{"compound": "WMo3S8", "space_group": "#187", "system": "uniaxially strained by -1.5% along [11-20]", "method": "r2SCAN", "hole effective mass (harmonic mean over directions) [m_e]": 0.709}
{"compound": "Sr2ZnTeO6", "space_group": "C2/m", "method": "PBEsol", "remark": "doubtful", "hole effective mass (harmonic mean over directions) [m_e]": 1.187}
{"compound": "HfZr2SiO8", "space_group": "#10", "system": "at the lattice parameters of HfZr2TiO8", "method": "rSCAN", "remark": "doubtful", "hole effective mass (harmonic mean over directions) [m_e]": 0.857}
{"compound": "SnSi4Ge5", "space_group": "#82", "system": "uniaxial [001] strain of +1%, laterally clamped", "method": "PBEsol", "hole effective mass (harmonic mean over directions) [m_e]": 0.115, "elastic strain energy [meV atom⁻¹]": 0.833, "stress along the uniaxial loading direction (positive for tension) [GPa]": 1.244}
{"compound": "LiInF2", "space_group": "#123", "method": "PBE", "hole effective mass (harmonic mean over directions) [m_e]": 0.202}
{"compound": "Cu2S", "space_group": "P43212", "system": "+1% uniaxial strain along [110], other dimensions held", "measured": "unstrained Cu2S (α, orthorhombic): hole mass 1.8 m_e", "method": "r2SCAN", "remark": "doubtful", "hole effective mass (harmonic mean over directions) [m_e]": 1.012}
{"compound": "HfSi4C5", "space_group": "I-4", "method": "PBE", "hole effective mass (harmonic mean over directions) [m_e]": 1.270}
{"compound": "Zn7S6Se", "space_group": "#44", "system": "-1.5% biaxial strain parallel to (001)", "method": "mBJ", "remark": "doubtful: the differences between the cells may be largely numerical noise or rounding", "hole effective mass (harmonic mean over directions) [m_e]": 0.592}
{"compound": "Mo2Se3Te", "space_group": "#156", "system": "+2.4% equibiaxial strain in (0001), other strain components zero", "method": "PBE", "hole effective mass (harmonic mean over directions) [m_e]": 1.014}
{"compound": "CdZn3S2Se2", "space_group": "#156", "system": "-3.6% biaxial strain parallel to (0001)", "method": "GLLB-SC", "hole effective mass (harmonic mean over directions) [m_e]": 0.414}
{"compound": "Cu4WO4", "space_group": "I4/mmm", "method": "r2SCAN", "remark": "doubtful", "hole effective mass (harmonic mean over directions) [m_e]": 0.210}
{"compound": "CdZnSn2O6", "space_group": "R3", "method": "PBEsol", "hole effective mass (harmonic mean over directions) [m_e]": 2.401}